[HSE06 (partly with r²SCAN force constants) + T-matrix and Boltzmann transport] zinc-blende aluminum phosphide [F-43m, #216], Sn on the P site (Sn_P), defect charge -1, carrier-phonon scattering not included (remark: the same calculation in r2SCAN missed its lab check on dopants that give free carriers; the defect's scattering is probably a little low): critical defect density n_c for a 10% loss of lattice thermal conductivity (LTC) at 300 K = 2.3e+18 cm^-3, critical defect density n_c for a 50% loss of lattice thermal conductivity (LTC) at 300 K = 5.6e+19 cm^-3
[r²SCAN + T-matrix and Boltzmann transport] 3C-silicon carbide, Mn on the Si site (Mn_Si), net charge: +1, unpaired electrons: 2, free-carrier scattering omitted (remark: this method missed its lab check on dopants that give free carriers; the defect's scattering is probably a little low; leaves out scattering by the defect's spin or reorientation; may not be converged in the phonon mesh): critical defect density n_c for a 10% loss of lattice thermal conductivity (LTC) at 300 K = 6.5e+18 cm^-3, critical defect density n_c for a 50% loss of lattice thermal conductivity (LTC) at 300 K = 1.4e+20 cm^-3
[PBEsol (partly with r²SCAN force constants) + T-matrix and Boltzmann transport] magnesium oxide, Ag on the Mg site (Ag_Mg), defect charge -1, carrier-phonon scattering not included (remark: the same calculation in r2SCAN missed its lab check on dopants that give free carriers; the defect's scattering is probably a little low): critical defect density n_c for a 10% loss of lattice thermal conductivity (LTC) at 300 K = 2.4e+19 cm^-3, critical defect density n_c for a 50% loss of lattice thermal conductivity (LTC) at 300 K = 3.7e+20 cm^-3
[PBEsol (partly with r²SCAN force constants) + T-matrix and Boltzmann transport] α-beryllium oxide, In on the Be site (In_Be), q = -1, without phonon-carrier scattering, orientational average (remark: the same calculation in r2SCAN missed its lab check on dopants that give free carriers; the defect's scattering is probably a little low; from a small supercell, whose images affect the defect strongly): critical defect density n_c for a 10% loss of lattice thermal conductivity (LTC) at 300 K = 3e+18 cm^-3, critical defect density n_c for a 50% loss of lattice thermal conductivity (LTC) at 300 K = 3.6e+19 cm^-3
[HSE06 (partly with r²SCAN force constants) + T-matrix and Boltzmann transport] indium phosphide, As on the P site (As_P), electrically neutral (remark: the same calculation in r2SCAN missed its lab check): critical defect density n_c for a 10% loss of lattice thermal conductivity (LTC) at 300 K = 1.6e+19 cm^-3, critical defect density n_c for a 50% loss of lattice thermal conductivity (LTC) at 300 K = 3.1e+20 cm^-3
[HSE06 (partly with r²SCAN force constants) + T-matrix and Boltzmann transport] zinc-blende GaAs [F-43m], Cu on Ga's site, charge -2, no free-carrier scattering (remark: the same calculation in r2SCAN missed its lab check on dopants that give free carriers; the defect's scattering is probably a little low; the change in the bonds probably reaches beyond the atoms calculated): critical defect density n_c for a 10% loss of lattice thermal conductivity (LTC) at 300 K = 3.2e+19 cm^-3, critical defect density n_c for a 50% loss of lattice thermal conductivity (LTC) at 300 K = 5.8e+20 cm^-3
[HSE06 (partly with r²SCAN force constants) + T-matrix and Boltzmann transport] ZnInGaO4 [R3m], H on O's site, ordered model, (1 Ga + 3 Zn)-coordinated O site, charge +1, no free-carrier scattering, averaged over directions (remark: the same calculation in r2SCAN missed its lab check on dopants that give free carriers; the defect's scattering is probably a little low; the real, disordered material conducts heat much less well): critical defect density n_c for a 10% loss of lattice thermal conductivity (LTC) at 300 K = 4.1e+19 cm^-3
[PBEsol (partly with r²SCAN force constants) + T-matrix and Boltzmann transport] gallium nitride, Mg on the Ga site (Mg_Ga), q = -1, without phonon-carrier scattering, orientational average (remark: the same calculation in r2SCAN missed its lab check on dopants that give free carriers; the defect's scattering is probably a little low): critical defect density n_c for a 10% loss of lattice thermal conductivity (LTC) at 300 K = 1.8e+19 cm^-3, critical defect density n_c for a 50% loss of lattice thermal conductivity (LTC) at 300 K = 3.2e+20 cm^-3
[HSE06 (partly with r²SCAN force constants) + T-matrix and Boltzmann transport] silicon, substitutional Be (Be_Si), defect charge -2, carrier-phonon scattering not included (remark: the same calculation in r2SCAN missed its lab check on dopants that give free carriers): critical defect density n_c for a 10% loss of lattice thermal conductivity (LTC) at 300 K = 4.4e+19 cm^-3, critical defect density n_c for a 50% loss of lattice thermal conductivity (LTC) at 300 K = 6.3e+20 cm^-3
[HSE06 (partly with r²SCAN force constants) + T-matrix and Boltzmann transport] cubic boron arsenide, Hf on the B site (Hf_B), +1 charge state, Hf displaced from the lattice site on relaxation, without phonon–carrier scattering (remark: the same calculation in r2SCAN missed its lab check on dopants that give free carriers; from a small supercell, whose images affect the defect strongly): critical defect density n_c for a 10% loss of lattice thermal conductivity (LTC) at 300 K = 2.5e+17 cm^-3, critical defect density n_c for a 50% loss of lattice thermal conductivity (LTC) at 300 K = 2.5e+18 cm^-3
[PBEsol (partly with r²SCAN force constants) + T-matrix and Boltzmann transport] β-gallium oxide, C on the Ga site (C_Ga), tetrahedral Ga site, +1 charge state, off-center C, free-carrier scattering neglected, directionally averaged (remark: the same calculation in r2SCAN missed its lab check on dopants that give free carriers; the defect's scattering is probably a little low): critical defect density n_c for a 10% loss of lattice thermal conductivity (LTC) at 300 K = 4.5e+19 cm^-3, critical defect density n_c for a 50% loss of lattice thermal conductivity (LTC) at 300 K = 7.1e+20 cm^-3
[r²SCAN + T-matrix and Boltzmann transport] aluminum nitride, C on the Al site (C_Al), charge-neutral, 1 unpaired spin, C relaxed off-center, isotropic average (remark: this method missed its lab check; leaves out scattering by the defect's spin or reorientation): critical defect density n_c for a 10% loss of lattice thermal conductivity (LTC) at 300 K = 1e+19 cm^-3, critical defect density n_c for a 50% loss of lattice thermal conductivity (LTC) at 300 K = 1.5e+20 cm^-3
[r²SCAN + T-matrix and Boltzmann transport] zinc-blende GaSb [F-43m], H on Sb's site, charge -2, H relaxed off the site, like an interstitial beside a vacancy, no free-carrier scattering (remark: this method missed its lab check on dopants that give free carriers; the defect's scattering is probably a little low; rough, as an atom is too loosely held to be harmonic): critical defect density n_c for a 10% loss of lattice thermal conductivity (LTC) at 300 K = 7.7e+17 cm^-3, critical defect density n_c for a 50% loss of lattice thermal conductivity (LTC) at 300 K = 1.5e+19 cm^-3
[HSE06 (partly with r²SCAN force constants) + T-matrix and Boltzmann transport] rutile tin dioxide [P4₂/mnm, #136], Hf on the Sn site (Hf_Sn), defect charge q = 0, orientation-averaged (remark: the same calculation in r2SCAN missed its lab check): critical defect density n_c for a 10% loss of lattice thermal conductivity (LTC) at 300 K = 4.4e+19 cm^-3, critical defect density n_c for a 50% loss of lattice thermal conductivity (LTC) at 300 K = 9e+20 cm^-3
[HSE06 (partly with r²SCAN force constants) + T-matrix and Boltzmann transport] germanium, substitutional Te (Te_Ge), defect charge +2, carrier-phonon scattering not included (remark: the same calculation in r2SCAN missed its lab check on dopants that give free carriers; from a small supercell, whose images affect the defect strongly): critical defect density n_c for a 10% loss of lattice thermal conductivity (LTC) at 300 K = 2.2e+19 cm^-3, critical defect density n_c for a 50% loss of lattice thermal conductivity (LTC) at 300 K = 3.9e+20 cm^-3
[HSE06 (partly with r²SCAN force constants) + T-matrix and Boltzmann transport] diamond (carbon), interstitial Zn (Znᵢ), defect charge +2, carrier-phonon scattering not included (remark: the same calculation in r2SCAN missed its lab check on dopants that give free carriers; may not be converged in the phonon mesh; from a small supercell, whose images affect the defect strongly): critical defect density n_c for a 10% loss of lattice thermal conductivity (LTC) at 300 K = 7.9e+17 cm^-3, critical defect density n_c for a 50% loss of lattice thermal conductivity (LTC) at 300 K = 1e+19 cm^-3
[r²SCAN + T-matrix and Boltzmann transport] c-boron nitride, Ru on the B site (Ru_B), defect charge +1, carrier-phonon scattering not included (remark: this method missed its lab check on dopants that give free carriers; the defect's scattering is probably a little low): critical defect density n_c for a 10% loss of lattice thermal conductivity (LTC) at 300 K = 3.6e+18 cm^-3, critical defect density n_c for a 50% loss of lattice thermal conductivity (LTC) at 300 K = 6.6e+19 cm^-3
[HSE06 (partly with r²SCAN force constants) + T-matrix and Boltzmann transport] gallium phosphide, Hf on the Ga site (Hf_Ga), defect charge +1, carrier-phonon scattering not included (remark: the same calculation in r2SCAN missed its lab check on dopants that give free carriers; the defect's scattering is probably a little low; from a small supercell, whose images affect the defect strongly): critical defect density n_c for a 10% loss of lattice thermal conductivity (LTC) at 300 K = 6.6e+17 cm^-3, critical defect density n_c for a 50% loss of lattice thermal conductivity (LTC) at 300 K = 1.7e+19 cm^-3
[r²SCAN + T-matrix and Boltzmann transport] indium arsenide, F on the As site (F_As), charge state 0, optimized geometry with off-center F, similar to an interstitial-vacancy complex (remark: this method missed its lab check; the host's gap nearly or wholly closes in this functional; rough, as a distortion around the defect is nearly unstable): critical defect density n_c for a 10% loss of lattice thermal conductivity (LTC) at 300 K = 2.7e+18 cm^-3, critical defect density n_c for a 50% loss of lattice thermal conductivity (LTC) at 300 K = 4.3e+19 cm^-3
[HSE06 (partly with r²SCAN force constants) + T-matrix and Boltzmann transport] bixbyite indium oxide [Ia-3, #206], Si on the In site (Si_In), In(S₆) site, q = +1, without phonon-carrier scattering (remark: the same calculation in r2SCAN missed its lab check on dopants that give free carriers; the defect's scattering is probably a little low): critical defect density n_c for a 10% loss of lattice thermal conductivity (LTC) at 300 K = 1.5e+20 cm^-3
[HSE06 (partly with r²SCAN force constants) + T-matrix and Boltzmann transport] monoclinic zirconia [P2₁/c, #14], Zr vacancy, q = -4, without phonon-carrier scattering, orientational average (remark: the same calculation in r2SCAN missed its lab check on dopants that give free carriers; the defect's scattering is probably a little low; the change in the bonds probably reaches beyond the atoms calculated; the host's anharmonic force constants fit less well than usual; a lower structure may have been missed; this charge state may not be the stable one): critical defect density n_c for a 10% loss of lattice thermal conductivity (LTC) at 300 K = 1.5e+19 cm^-3, critical defect density n_c for a 50% loss of lattice thermal conductivity (LTC) at 300 K = 2.2e+20 cm^-3
[r²SCAN + T-matrix and Boltzmann transport] aluminum antimonide, In on the Al site (In_Al), electrically neutral (remark: this method missed its lab check): critical defect density n_c for a 10% loss of lattice thermal conductivity (LTC) at 300 K = 6e+18 cm^-3, critical defect density n_c for a 50% loss of lattice thermal conductivity (LTC) at 300 K = 1e+20 cm^-3
[r²SCAN + T-matrix and Boltzmann transport] zinc-blende GeSi [F-43m, #216], Re on the Ge site (Re_Ge), ordered model, q = -1, without phonon-carrier scattering (remark: this method missed its lab check on dopants that give free carriers; the real, disordered material conducts heat much less well): critical defect density n_c for a 10% loss of lattice thermal conductivity (LTC) at 300 K = 2.8e+18 cm^-3, critical defect density n_c for a 50% loss of lattice thermal conductivity (LTC) at 300 K = 4.7e+19 cm^-3